Calculated properties

Task: estimate the r2SCAN+rVV10 result for kappa-CoMo4Hf9.
Answer: density 12.61 g cm⁻³, E_compound − E_competing phases -17 meV/atom, cohesion energy 6.52 eV per atom and DOS at the Fermi level 0.86 per eV per atom

Task: estimate the HSE result for pilsenite (Bi4Te3) [R-3m].
Answer: calculated electronic band gap 0.00 eV

Q: What does RPBE give for the Fe12SiB5(111) surface [Immm, orthorhombic]?
A: The O adsorption energy (RPBE) is -1.223 eV.

Q: What does r²SCAN give for HeZr3Ni6Si6 [P-1, triclinic] (spin polarization neglected)?
A: The density is 6.29 g cm⁻³, the cohesion energy is 5.11 eV per atom and the DOS at the Fermi level is 0.407 per eV per atom.

Task: estimate the r²SCAN result for the In3Ag8(10-6) surface [P2_1/m, monoclinic].
Answer: WF 4.34 eV

Task: estimate the r2SCAN+rVV10 result for MnSn2Br6 [C2/m].
Answer: mean atomic volume 29.5 Å³ per atom

Task: estimate the r2SCAN+rVV10 result for Cd2Ga2S5 [R3m].
Answer: ΔHf -0.63 eV per atom

Task: estimate the r2SCAN+rVV10 result for SrGa2As2 [R-3m].
Answer: magnetic moment 0.00 μ_B/atom

Q: What does r²SCAN give for In2GeS [I-42d, tetragonal] (temperature: 300, doping: 20)?
A: The best-to-worst-axis S²σ ratio at room temperature, at the electron concentration that maximises the best-axis S²σ is 1.1, the Nv*K* for holes (p = 10²⁰ cm⁻³, T = 300 K) is 4.8 and the p-type power factor anisotropy at room temperature (best-axis peak over worst-axis value at the same doping) is 1.3.

Q: What does r2SCAN+rVV10 give for GdBaCl5 [C2/c, monoclinic]?
A: The mean atomic volume is 25.6 Å³ per atom.

Task: estimate the r2SCAN+rVV10 result for Zr6Ni23 [Fm-3m] (remark: the magnetic order is undecided).
Answer: magnetic moment 0.14 μ_B/atom

Task: estimate the r2SCAN, against HSE06's band edges result for arsenic-site germanium (Ge_{As}) in ZB GaAs.
Answer: EA − EV 0.12 eV and deepest defect transition level, from the nearer of the VBM and CBM 0.12 eV

Q: What does HSE give for ZnSrAs2O7 [P2_1/c, monoclinic]?
A: The mean atomic volume is 14.0 Å³ per atom.

Task: estimate the derived from HSE06, and from the study of self-trapping (r2SCAN, with the carrier's self-interaction removed), with any spin-orbit correction result for LaYO4 [Cm, monoclinic].
Answer: calculated band gap (including any spin-orbit correction) minus the self-trapped hole level depth 3.43 eV

Q: What does r²SCAN give for Mg3Pd5 [Pbam]?
A: The ΔHf is -0.63 eV per atom.

Task: estimate the PBE0 result for Rh2CoO4 [Fd-3m, cubic].
Answer: calculated electronic band gap 3.50 eV

Task: estimate the r2SCAN+rVV10 result for AgSbTe [Pnma, orthorhombic].
Answer: density 6.06 g cm⁻³, E_compound − E_competing phases 64 meV/atom and cohesion energy 2.84 eV per atom

Task: estimate the r2SCAN+U result for CuMn2O6 [P-31m].
Answer: ΔHf -1.25 eV per atom

Task: estimate the a hydrogen-like model (on r2SCAN's band mass) result for an aluminum interstitial (Al_{i}) in Sn7Cu4S16 [R3m, rhombohedral] (remark: a hydrogen-like estimate).
Answer: donor ionisation energy (EC − ED) 0.01 eV

Task: estimate the HSE result for cubic In2Ge2O7.
Answer: calculated electronic band gap 3.16 eV
Experimentally, In2Ge2O7 (C2/m) has a band gap of 4.43 eV.

Q: What does r2SCAN, against HSE06's band edges give for a zinc interstitial (Zn_{i}) in rock-salt CaO [Fm-3m, cubic]?
A: The deepest defect transition level, from the nearer of the VBM and CBM is 0.76 eV.

Q: What does r²SCAN give for AlIr3Pr2 [P6_3/mmc, hexagonal]?
A: The mean specific surface energy of the Wulff polyhedron is 1.55 J/m², the area fraction of the dominant facet family in the Wulff shape is 39 %, the equilibrium crystal shape (ECS) flatness is 1.09, the elongation of the equilibrium morphology is 1, the sphericity of the Wulff shape is 0.96 and the energy of formation of a 5 nm nanocrystal is -0.598 eV per atom.

Task: estimate the r²SCAN result for the Bi8Ni7FeY8(210) surface [F-43m, cubic].
Answer: specific surface energy 1.22 J/m²

Task: estimate the RPBE result for the (02-21) surface of CoAuSn2 [P-3m1] (no spin).
Answer: specific surface energy 0.79 J/m²